Calculated properties

Within DFT (r2SCAN), Li3Mn(IO3)6 [P-1] is found to have a net magnetic moment of 0.00 μB/atom.
Within DFT (r2SCAN), FeSc₂Tc₃ [P6₃/mmc] is found to have a net magnetic moment of 0.00 μB/atom.
CTa₂Zn [P6₃/mmc] was studied in DFT (r2SCAN), where its net magnetic moment equals 0.00 μB/atom.
Mn3WO6 [R-3] was studied in r2SCANh, where its net magnetic moment equals 0.00 μB/atom.
Within DFT (r2SCAN), TiTa3Nb6 [P21/m] (remark: the magnetic order is undecided) is found to have a net magnetic moment of 0.00 μB/atom.
Within DFT (r2SCAN), Ba₂GdO₆Ta [I4/m] (remark: the magnetic order is undecided) is found to have a net magnetic moment of 0.70 μB/atom.
Within DFT (r2SCAN), Ag4CdSi2S7 [Cc] is found to have a net magnetic moment of 0.00 μB/atom.
Within r2SCAN+rVV10, TeV [P4/nmm] is found to have a net magnetic moment of 0.00 μB/atom.
Within r2SCANh, Na4MgSi2Se6 [C2] is found to have a net magnetic moment of 0.00 μB/atom.
Within DFT (r2SCAN), Ga₄Mg₂Y [C2/c] is found to have a net magnetic moment of 0.00 μB/atom.
Within DFT (r2SCAN), Hf₃OZr [Cm] is found to have a net magnetic moment of 0.00 μB/atom.
Within DFT (r2SCAN), Ag₁₄InLi [I4/mmm] is found to have a net magnetic moment of 0.00 μB/atom.
Within DFT (r2SCAN), Zr3TiAs4 [Pm-3m] is found to have a net magnetic moment of 0.00 μB/atom.
La₆NPt₂ [P2₁/c] was studied in DFT (r2SCAN), where its net magnetic moment equals 0.00 μB/atom.
Cu₂Sn₂Sr [C2/m] was studied in r2SCAN+rVV10, where its net magnetic moment equals 0.00 μB/atom.
Within DFT (r2SCAN), Hf3MoZn2 [Fd-3m] is found to have a net magnetic moment of 0.00 μB/atom.